Computed values

With DFT-LDA, we obtain for InLiO (P4/mmm) (biaxial ε_∥ = -1.5%, (001) plane) a volume of 12.3 A^3/atom.
Calculations on SrPbZr₂O₆ (I4̄2m) (+2% [100] uniaxial strain) with SevenNet-0 (machine-learned potential) yield a volume of 14.6 A^3/atom.
With WC, we obtain for rhombohedral CsGeCl3 (R3m) a volume of 29.0 A^3/atom.
With GGA-PBE, we obtain for Pb₂SnTiO₆ (P4/mmm) a volume of 13.2 A^3/atom.